## MgZrN2 (space group R-3m), interstitial N, in the growth that favours it most
r²SCAN with HSE06 band edges results
remark: further charges may be stable
defect formation energy with E_F halfway between the VBM and CBM: 4.38 eV

## molybdenum mononitride (MoN) (space group P6_3/mmc), dilute Ta_Mo defect
DFT-r2SCAN results
E_sol at the solubility limit: -0.32 eV
volume change of the host lattice: 1.5 Å³ per solute atom

## Cu2GaAlTe4 (space group I-4), Mg_Ga defect
r²SCAN+rVV10 with HSE06 band edges results
(0/−) defect level above the top of the valence band: 0.04 eV
(0/−) defect level below the bottom of the conduction band: 1.55 eV

## SrSeO3 (space group P21/m), interstitial Li
r²SCAN with HSE06 band edges results
remark: further charges may be stable
0–0 transition energy for hole capture starting from charge state 0: 3.95 eV
lattice relaxation energy for hole capture by the 0 charge state: 1.52 eV
average phonon energy ⟨ħω⟩ for hole trapping at a defect of charge 0: 57 meV
S (Huang–Rhys, lower bound) for h⁺ capture at q = 0: 26.9
classical hole capture barrier (q = 0): 0.97 eV
luminescence band maximum for radiative capture of a hole by the defect with charge 0: 2.43 eV

## orthorhombic perovskite lanthanum gallium oxide, Nd_La defect, in the growth that favours it most
r²SCAN with HSE06 band edges results
remark: further charges may be stable
defect formation energy with E_F halfway between the VBM and CBM: 0.04 eV

## MgMnV(PO4)2F2 (0 1 -1) (space group P-1), outermost layer O, subsurface Mg and F and, on the other side, outermost layer O, subsurface F
DFT-r2SCAN results
γ_avg: 0.77 J/m²
mean direction-averaged surface stress (tensile positive): 0.6 N/m

## Ca2BiO2(AsO4) (space group Cmc2_1), (1 3 0) face, outermost layer CaO, subsurface O
DFT-r2SCAN results
outward relaxation of surface Ca atoms relative to the slab center: -0.34 angstrom
outward relaxation of surface O atoms relative to the slab center: -0.15 angstrom

## Cd3BeS4 (space group I-42m), N_S defect, in the growth that favours it most
r²SCAN with HSE06 band edges results
formation energy at the VBM for charge state +3: 2.66 eV
formation energy at the VBM for charge state +2: 2.25 eV
formation energy at the VBM for charge state +1: 2.52 eV
formation energy at the VBM for charge state 0: 3.52 eV
formation energy at the VBM for charge state -1: 4.21 eV

## RbSmO2 (space group R-3m), Sm_i defect, in the growth that favours it most
r²SCAN with HSE06 band edges results
remark: further charges may be stable
defect formation energy with E_F halfway between the VBM and CBM: 3.52 eV

## K2UO4 (space group I4/mmm), interstitial U
r²SCAN with HSE06 band edges results
remark: further charges may be stable
number of unpaired electrons in the +6 charge state: 0.00
number of unpaired electrons in the +5 charge state: 1
number of unpaired electrons in the +4 charge state: 2
number of unpaired electrons in the +3 charge state: 3
number of unpaired electrons in the +2 charge state: 2
number of unpaired electrons in the 0 charge state: 6

## PuPt5 (space group P6/mmm)
DFT-r2SCAN results
mean atomic volume: 18.3 Å^3/atom

## BaSr4Au2O8 (space group I4/mmm), V_Ba defect, in the growth that favours it most
r²SCAN with HSE06 band edges results
remark: further charges may be stable
defect formation energy with E_F halfway between the VBM and CBM: 1.11 eV

## TiNbSbO6 (0 1 -1) (space group P-1), outermost layer O (out of NbO), subsurface O, O, Nb (out of NbO) and Sb
DFT-r2SCAN results
azimuthally averaged tensile surface stress: 0.0 N/m

## SrGa2Si2O8 (space group P21/c), Mg on Ga's site, site 4e at 0.43 0.07 0.73
r²SCAN with HSE06 band edges results
zero-phonon line for electron capture in charge state 0: 3.81 eV
structural relaxation energy after a defect of charge 0 captures an electron: 1.37 eV
average phonon energy for electron capture in charge state 0: 74 meV
Huang–Rhys factor S (lower bound, electron capture, q = 0): 18.4
classical nonradiative multiphonon (NMP) barrier for electron capture in charge state 0: 1.08 eV
photoluminescence peak energy for radiative recombination of a conduction-band electron with the defect in charge state 0: 2.44 eV

## α-quartz silicon dioxide (space group P3_221), Ge_Si defect
r²SCAN with HSE06 band edges results
(0/2−) defect level above the top of the valence band: 6.82 eV
(0/2−) defect level below the bottom of the conduction band: 0.96 eV

## lanthanum oxytelluride (La2O2Te) (space group I4/mmm), N_Te defect, in the growth that favours it most
r²SCAN with HSE06 band edges results
defect formation energy with E_F halfway between the VBM and CBM: 2.15 eV